r2SCAN+rVV10 run on amorphous sp²-BN, one Ne atom, most favorable site in one cell, center to nearest glass atom 3.02 Å before insertion, shortest contact after insertion 3.03 Å for Ne–B, no thermal motion (remark: the glass is a bond-switching model) finished: net atomic charge on Ne (Bader) = -0.02 e, largest atomic displacement u_max (glass atoms only) = 0.01 Å, glass deformation energy E_def = 0.00 eV
r2SCAN+rVV10 run on a-HfSiO4, one Ne atom, transition state, bottleneck of one cell, ring atoms: 2 Hf, 3 Si and 5 O, center to nearest atom of unperturbed glass: 2.26 Å, shortest contact: 2.47 Å for Ne–O (remark: a learned potential made the glass; the top is approximate, as no saddle converged) finished: net atomic charge on Ne (Bader) = -0.04 e, largest atomic displacement u_max (glass atoms only) = 0.20 Å, glass deformation energy E_def = 0.09 eV
r2SCAN+rVV10 run on hydrogenated a-SiCN containing 21 atom % H (Si46N32C26H28 supercell), one Ne atom, transition state at the bottleneck of one simulation cell, in a ring of 8 Si, 4 C and 4 N atoms, centered 1.64 Å from the nearest atom of the unperturbed glass, shortest contact Ne–H 1.97 Å (remark: the glass is a bond-switching model; the top is approximate, as no saddle converged) finished: net atomic charge on Ne (Bader) = -0.05 e, largest atomic displacement u_max (glass atoms only) = 0.33 Å, glass deformation energy E_def = 0.23 eV
r2SCAN+rVV10 run on organosilicate glass (SiCOH) with two methyl groups to three Si (modelled as Si27C18O45H54), one Ne atom, at one cell's bottleneck, centred 1.65 Å from the nearest atom of the undisturbed glass, closest contact Ne to H 2.28 Å, at the transition state (remark: the glass is a bond-switching model; the top is approximate, as no saddle converged) finished: net atomic charge on Ne (Bader) = -0.02 e, largest atomic displacement u_max (glass atoms only) = 0.97 Å, glass deformation energy E_def = 0.08 eV
r2SCAN+rVV10 run on B- and P-doped silica glass with B:P:Si = 3:2:14 (simulated as Si28B6P4O75), one Ne atom, most favorable site in one cell, center to nearest glass atom 2.92 Å before insertion, shortest contact after insertion 2.93 Å for Ne–O, no thermal motion (remark: the glass is a bond-switching model) finished: net atomic charge on Ne (Bader) = -0.01 e, largest atomic displacement u_max (glass atoms only) = 0.01 Å, glass deformation energy E_def = 0.00 eV
r2SCAN+rVV10 run on amorphous hydrogenated silicon with 10 at.% hydrogen content (simulated as H12Si108), one Ne atom, most favorable site in one cell, center to nearest glass atom 2.47 Å before insertion, shortest contact after insertion 2.41 Å for Ne–H, no thermal motion (remark: a learned potential made the glass; bonds of the glass change) finished: net atomic charge on Ne (Bader) = -0.04 e, largest atomic displacement u_max (glass atoms only) = 1.48 Å, glass deformation energy E_def = 0.23 eV, residual strain energy after gas removal = 0.23 eV
r2SCAN+rVV10 run on amorphous hydrogenated silicon nitride (SiN:H) with 20 atomic percent hydrogen (simulation cell Si44N62H26), one Ne atom, TS structure at one cell's bottleneck, ring: 8 Si and 8 N, center to nearest atom of undisturbed glass: 1.87 Å, shortest contact: Ne–H 2.12 Å (remark: the glass is a bond-switching model; the barrier is only a lower bound for its path; the top is approximate, as no saddle converged) finished: net atomic charge on Ne (Bader) = -0.06 e, largest atomic displacement u_max (glass atoms only) = 0.41 Å, glass deformation energy E_def = 0.36 eV
r2SCAN+rVV10 run on a-ZrO2, one Ne atom, most favorable site in one cell, center to nearest glass atom 2.32 Å before insertion, shortest contact after insertion 2.48 Å for Ne–O, no thermal motion (remark: a learned potential made the glass) finished: net atomic charge on Ne (Bader) = -0.05 e, largest atomic displacement u_max (glass atoms only) = 0.16 Å, glass deformation energy E_def = 0.07 eV